Computed values

[PBEsol] 180° domain wall on the (11-20) plane in wurtzite MgTe, armchair IDB, +3% biaxial strain in the c-plane (remark: not checked against measurements): EDW = 55.3 mJ/m², Ea for one-step motion of the whole domain wall, per unit area = 59.0 mJ/m², polarization change from one side of the DW to the other = 79.3 μC cm⁻²
[PBEsol] 180° domain wall on the (010) plane of Pca2_1 ZrO2, with the tetragonal pattern kept and the polar layers in register (remark: not checked against measurements): EDW = 297.8 mJ/m², barrier for rigid one-step wall motion, O staying in its cation tetrahedron = 30.1 mJ/m², polarization discontinuity across the wall, O retained in its cation tetrahedron = 108.8 μC cm⁻²
[PBEsol] 180° domain wall on the (11-20) plane in wurtzite AlN, armchair IDB, +2% biaxial strain in the c-plane (remark: not checked against measurements): EDW = 262.7 mJ/m², Ea for one-step motion of the whole domain wall, per unit area = 222.3 mJ/m², polarization change from one side of the DW to the other = 247.8 μC cm⁻²
[r2SCAN+rVV10] the 180° domain wall on (31-40) in wurtzite ZnO, an IDB* with a kink every 3½ cells, whose step moves those kinks, at -3% biaxial strain across the polar axis (remark: not checked against measurements): EDW = 249.3 mJ/m², Ea for one-step motion of the whole domain wall, per unit area = 98.3 mJ/m², critical electric field for barrier-free rigid-wall translation at 0 K = 23 MV/cm, polarization change from one side of the DW to the other = 198.0 μC cm⁻²
[HSE06 on r2SCAN+rVV10 geometries] 180° domain wall on the (10-10) plane in wurtzite AlP, zigzag-oriented inversion boundary, IDB* structure (remark: not checked against measurements): EDW = 199.9 mJ/m², Ea for one-step motion of the whole domain wall, per unit area = 451.3 mJ/m²
[PBEsol] 180° domain wall on the (010) plane of Pca2_1 HfO2, unflipped tetragonal pattern, half-cell-shifted polar layers, under 0% (a) and -3% (b) strain orthogonal to the polar axis (remark: not checked against measurements): EDW = 463.3 mJ/m², barrier for rigid one-step wall motion, O staying in its cation tetrahedron = 92.3 mJ/m², polarization discontinuity across the wall, O retained in its cation tetrahedron = 119.1 μC cm⁻²
[r2SCAN+rVV10] 180° domain wall on the (21-30) plane in wurtzite CdS, IDB* model, kink interval 2½ cells, step mechanism: kink motion (remark: not checked against measurements): EDW = 135.4 mJ/m², Ea for one-step motion of the whole domain wall, per unit area = 62.7 mJ/m², critical electric field for barrier-free rigid-wall translation at 0 K = 16 MV/cm, polarization change from one side of the DW to the other = 105.7 μC cm⁻²
[LDA on r2SCAN+rVV10 geometries] the 180° domain wall on (10-10) in wurtzite MgSe, the zigzag inversion boundary IDB*, at -3% biaxial strain across the polar axis (remark: not checked against measurements): EDW = 103.7 mJ/m², Ea for one-step motion of the whole domain wall, per unit area = 241.4 mJ/m²